Crystal	Space group	Method	Mean free path of electrons at 300 K in r2SCAN [nm]
Ni$_2$CaP$_2$	I4/mmm, tetragonal	phonons alone in r²SCAN, at 300 K	9.9
Li3PdPt2	P-3m1	phonons alone in r²SCAN, at 300 K	28.4
IrCa$_2$H$_6$	Fm$\bar{3}$m, cubic	phonons alone in r²SCAN, at 300 K	12.9
Cu3Al	P63/mmc	phonons alone in r²SCAN, at 300 K	20.2
vanadium diboride (VB$_2$)	I4$_1$/amd, tetragonal	phonons alone in r²SCAN, at 300 K	6.0
TaSiAs	P4/nmm	phonons alone in r²SCAN, at 300 K	8.3
Al$_3$Ni$_2$La	Cmcm, orthorhombic	phonons alone in r²SCAN, at 300 K	9.3
Cu$_2$Pt$_2$Li	R$\bar{3}$m, rhombohedral	phonons alone in r²SCAN, at 300 K	22.8
rock-salt lanthanum monosulfide	Fm$\bar{3}$m, cubic	phonons alone in r²SCAN, at 300 K	6.9
ZrTa2Tc2Os	P3m1	phonons alone in r²SCAN, at 300 K	43.5
PdTe	R-3m	phonons alone in r²SCAN, at 300 K	6.0
C15 LaRh2	Fd-3m	phonons alone in r²SCAN, at 300 K	6.8